Calculated properties

CaV4O9 (space group P4/n) was studied in r2SCAN+U, where its rms displacement along one axis at 298 K (Ca) equals 0.083 Å, its rms displacement along one axis at 298 K (V) equals 0.071 Å and its rms displacement along one axis at 298 K (O) equals 0.093 Å.